Calculated properties

NiPdGe2O8 (Imm2) / PBEsol+DMFT / largest lasting magnetic moment of any d shell in the paramagnetic regime: 0.046 μ_B / highest instantaneous on-site magnetic moment of the d electrons: 1.186 μ_B
HfPdCo (I4mm) / PBEsol+DMFT / largest lasting magnetic moment of any d shell in the paramagnetic regime: 0.909 μ_B / highest instantaneous on-site magnetic moment of the d electrons: 1.569 μ_B / quasiparticle mass enhancement: 3.009
Ca2CrRh3 (R-3m) / PBEsol+DMFT / largest lasting magnetic moment of any d shell in the paramagnetic regime: 3.537 μ_B / highest instantaneous on-site magnetic moment of the d electrons: 3.772 μ_B
MnPdP (P4/nmm), fixed MnNiP cell / PBEsol+DMFT / largest lasting magnetic moment of any d shell in the paramagnetic regime: 1.879 μ_B / highest instantaneous on-site magnetic moment of the d electrons: 2.500 μ_B
CoPt4 (I4/mmm), biaxially strained by -0.8% in the (001) plane / PBEsol+DMFT / largest lasting magnetic moment of any d shell in the paramagnetic regime: 1.346 μ_B / highest instantaneous on-site magnetic moment of the d electrons: 1.817 μ_B / quasiparticle mass enhancement: 2.071
Ru3Pd3Al5Sn (Cmm2) / PBEsol+DMFT / largest lasting magnetic moment of any d shell in the paramagnetic regime: 0.010 μ_B / highest instantaneous on-site magnetic moment of the d electrons: 1.370 μ_B / quasiparticle mass enhancement: 1.050
CoV (Pm-3m), +0.5% uniaxial strain along [110] / PBEsol+DMFT / largest lasting magnetic moment of any d shell in the paramagnetic regime: 0.739 μ_B / highest instantaneous on-site magnetic moment of the d electrons: 1.956 μ_B / quasiparticle mass enhancement: 2.037
Mn5Fe2Co3 (P4/mmm) / PBEsol+DMFT / largest lasting magnetic moment of any d shell in the paramagnetic regime: 3.078 μ_B / highest instantaneous on-site magnetic moment of the d electrons: 3.349 μ_B
VCo4Ga3 (Cmcm) / PBEsol+DMFT / largest lasting magnetic moment of any d shell in the paramagnetic regime: 0.371 μ_B / highest instantaneous on-site magnetic moment of the d electrons: 1.807 μ_B / quasiparticle mass enhancement: 1.671
CoCuAs (F-43m) / PBEsol+DMFT / largest lasting magnetic moment of any d shell in the paramagnetic regime: 0.372 μ_B / highest instantaneous on-site magnetic moment of the d electrons: 1.465 μ_B / quasiparticle mass enhancement: 1.537
SrNiO2 (Cmcm), fixed SrZnO2 cell / PBEsol+DMFT / largest lasting magnetic moment of any d shell in the paramagnetic regime: 1.889 μ_B / highest instantaneous on-site magnetic moment of the d electrons: 1.923 μ_B
MnRh5Cu2 (I4/mmm) / PBEsol+DMFT / largest lasting magnetic moment of any d shell in the paramagnetic regime: 3.239 μ_B / highest instantaneous on-site magnetic moment of the d electrons: 3.521 μ_B
VPd3 (Pm-3m), +3% uniaxial strain along [001] / PBEsol+DMFT / largest lasting magnetic moment of any d shell in the paramagnetic regime: 1.768 μ_B / highest instantaneous on-site magnetic moment of the d electrons: 2.459 μ_B / quasiparticle mass enhancement: 2.671
ZrTi2N3 (I4/mmm), uniaxially strained by -2.25% along [110] / PBEsol+DMFT / largest lasting magnetic moment of any d shell in the paramagnetic regime: 0.108 μ_B / highest instantaneous on-site magnetic moment of the d electrons: 1.440 μ_B / quasiparticle mass enhancement: 1.175
ZrTa2Fe3 (P4/mmm) / PBEsol+DMFT / largest lasting magnetic moment of any d shell in the paramagnetic regime: 0.633 μ_B / highest instantaneous on-site magnetic moment of the d electrons: 1.793 μ_B / quasiparticle mass enhancement: 1.835
Ta7Ni (I4/mmm), at p = 4.5 GPa / PBEsol+DMFT / largest lasting magnetic moment of any d shell in the paramagnetic regime: 0.064 μ_B / highest instantaneous on-site magnetic moment of the d electrons: 1.082 μ_B / quasiparticle mass enhancement: 1.024
MnCr2SiSe6 (R3), +2% biaxial (0001) strain at constant perpendicular cell length / PBEsol+DMFT / largest lasting magnetic moment of any d shell in the paramagnetic regime: 4.394 μ_B / highest instantaneous on-site magnetic moment of the d electrons: 4.447 μ_B
MoIr2Co (Ama2) / PBEsol+DMFT / largest lasting magnetic moment of any d shell in the paramagnetic regime: 0.357 μ_B / highest instantaneous on-site magnetic moment of the d electrons: 1.766 μ_B / quasiparticle mass enhancement: 1.368
epsilon-tricobalt nitride, biaxially strained by -1% in the (11-20) plane / PBEsol+DMFT / largest lasting magnetic moment of any d shell in the paramagnetic regime: 0.501 μ_B / highest instantaneous on-site magnetic moment of the d electrons: 1.548 μ_B / quasiparticle mass enhancement: 2.020
BaMn2NP (Cmcm) / PBEsol+DMFT (remark: not the ground state) / largest lasting magnetic moment of any d shell in the paramagnetic regime: 2.326 μ_B / highest instantaneous on-site magnetic moment of the d electrons: 2.903 μ_B
Ni6ZnGe (P-6m2), fixed Ni6ZnSn cell / PBEsol+DMFT / largest lasting magnetic moment of any d shell in the paramagnetic regime: 0.197 μ_B / highest instantaneous on-site magnetic moment of the d electrons: 1.008 μ_B / quasiparticle mass enhancement: 1.906
Co2Pt2NiAl5 (Amm2), uniaxially strained by +1.2% along [010] / PBEsol+DMFT / largest lasting magnetic moment of any d shell in the paramagnetic regime: 0.301 μ_B / highest instantaneous on-site magnetic moment of the d electrons: 1.359 μ_B / quasiparticle mass enhancement: 1.345
lithium rhodate(IV) (Immm), fixed Li2TaO3 cell / PBEsol+DMFT / largest lasting magnetic moment of any d shell in the paramagnetic regime: 0.444 μ_B / highest instantaneous on-site magnetic moment of the d electrons: 1.390 μ_B / quasiparticle mass enhancement: 1.516
FeNi7B4 (Cmm2) / PBEsol+DMFT / largest lasting magnetic moment of any d shell in the paramagnetic regime: 1.126 μ_B / highest instantaneous on-site magnetic moment of the d electrons: 2.021 μ_B / quasiparticle mass enhancement: 1.833
HfV2N (Cmc2_1) / PBEsol+DMFT / largest lasting magnetic moment of any d shell in the paramagnetic regime: 0.538 μ_B / highest instantaneous on-site magnetic moment of the d electrons: 1.973 μ_B / quasiparticle mass enhancement: 1.450
CoPt2Ni8 (C2/m), biaxially strained by -1% in the (010) plane / PBEsol+DMFT / largest lasting magnetic moment of any d shell in the paramagnetic regime: 1.445 μ_B / highest instantaneous on-site magnetic moment of the d electrons: 1.817 μ_B / quasiparticle mass enhancement: 2.522
ScRuZn5 (P4/mmm), fixed ScRuAl5 cell / PBEsol+DMFT / largest lasting magnetic moment of any d shell in the paramagnetic regime: 0.116 μ_B / highest instantaneous on-site magnetic moment of the d electrons: 1.295 μ_B / quasiparticle mass enhancement: 1.069
LuCr4Cu3O12 (Im-3) / PBEsol+DMFT / largest lasting magnetic moment of any d shell in the paramagnetic regime: 2.229 μ_B / highest instantaneous on-site magnetic moment of the d electrons: 2.595 μ_B
La2MnZnAs2S2 (P-4m2), +0.5% biaxial strain in the (100) plane / PBEsol+DMFT / largest lasting magnetic moment of any d shell in the paramagnetic regime: 4.577 μ_B / highest instantaneous on-site magnetic moment of the d electrons: 4.627 μ_B
MnZnGa4O8 (F-43m), biaxially strained by +2% in the (111) plane / PBEsol+DMFT / largest lasting magnetic moment of any d shell in the paramagnetic regime: 4.840 μ_B / highest instantaneous on-site magnetic moment of the d electrons: 4.856 μ_B
ZrCo2Sb2 (P-3m1), at p = 3 GPa / PBEsol+DMFT / largest lasting magnetic moment of any d shell in the paramagnetic regime: 0.160 μ_B / highest instantaneous on-site magnetic moment of the d electrons: 1.383 μ_B / quasiparticle mass enhancement: 1.323
LaNiBi (P6_3/mmc) / PBEsol+DMFT / largest lasting magnetic moment of any d shell in the paramagnetic regime: 0.046 μ_B / highest instantaneous on-site magnetic moment of the d electrons: 0.949 μ_B / quasiparticle mass enhancement: 1.114